DFT results

[rev-vdW-DF2] CH₃OH adsorbed on Ru(0001) with a precoverage of 5.9 CO nm⁻², 1.02 nm² cell: shortest O–Ru bond length between adsorbate and surface = 2.23 Å, d_C–H of the adsorbed species = 1.10 Å, d_C–O of the adsorbed species = 1.45 Å, d_O–H of the adsorbed species = 0.99 Å